Calculated properties

| compound | symmetry | functional | remark | enthalpy of formation [eV atom⁻¹] |
|---|---|---|---|---|
| Ag1 La1 Pt2 Tl2 | Cccm | r2SCAN+SOC | - | -0.3 |
| Cs1 S3 Si1 | P-1 | HSE06 hybrid DFT | doubtful: the cell's symmetry or starting geometry may have kept it from a lower structure | -1.0 |
| Ba1 Cu2 S2 Se2 Sn1 | C2 | DFT (PBEsol) | - | -0.7 |
| In4As2NP | Cm | DFT (PBEsol) | - | 0.0 |
| Hf1 Mo2 P4 Ta1 | Pmm2 | mBEEF | - | -0.8 |
| Hf3TiPd2 | P4mm | TM | - | -0.5 |
| In1 N2 Y1 | P3m1 | PET-OMat-S (machine-learned potential) | - | -0.8 |
| Au2 Hf1 Nb2 Ta3 | I4mm | r2SCAN meta-GGA | - | -0.1 |